Calculated properties

Task: estimate the r2SCAN result for the F-43m ZnTe host with bromine incorporated at 1.56% of the tellurium lattice positions (2.8×10²⁰ cm⁻³) (ordered neutral dopants, r2SCAN+rVV10 lattice parameters of the pristine host, spin-orbit coupling neglected) (remark: not checked against measurements).
Answer: L-valley energy relative to the conduction band minimum in the undoped host 0.355 eV and doping-induced shift of the L valley relative to the conduction band edge 0.104 eV

Q: What does TASK on r²SCAN geometries give for the F-43m GaSb host with cadmium incorporated at 3.12% of the gallium lattice positions (5.5×10²⁰ cm⁻³) (ordered neutral dopants, r2SCAN+rVV10 lattice parameters of the pristine host, spin-orbit coupling neglected) (remark: not checked against measurements)?
A: The L-valley energy relative to the conduction band minimum in the undoped host is 0.225 eV, the doping-induced shift of the L valley relative to the conduction band edge is -0.014 eV, the energy separation of the Δ valley at 0.81 ΓX from the conduction band edge in the undoped material is 0.684 eV and the doping-induced change in the Δ-valley energy (k = 0.81 ΓX) relative to the conduction band edge is -0.022 eV.